Simulation summary

PBEsol on r2SCAN geometries predicts that the intrinsic stacking fault (ISF) on (111) in Si [Fd-3m] (in a short supercell) (remark: the same calculation in r2SCAN missed its lab check on alloys) has a fault energy per unit area of 34.7 mJ/m².

HSE06 on r2SCAN geometries predicts that the single Shockley fault with Zhdanov notation (4,2) on (0001) in SiC [P63mc] (6H polytype, Zhdanov numbers counted towards the Si face, with 10×10²⁰ free electrons per cm³) (remark: not checked against measurements; the cell has little or no gap) has a fault energy per unit area of -26.7 mJ/m².

PBEsol on r2SCAN geometries predicts that the APB on (110) in GaAs [F-43m] (after sliding sideways from the ideal structure, under 3% compressive strain along the plane's normal, counting the work against that constant stress) (remark: not checked against measurements) has a fault energy per unit area of 439 mJ/m².